| crystal | symmetry | method | volume [Å³ per atom] |
|---|---|---|---|
| VNbC2 | P4/mmm | PET-OMat-S (machine-learned potential) | 10.4 |